First-principles data

In₃AlN₃P (space group P3m1, no. 156) by LDA (remark: doubtful: it includes the strain energy of another functional's geometry) → E_form -0.30 eV/atom
RaNiBr₆ (space group R3̄m, no. 166) by HSE06 → E_form -1.06 eV/atom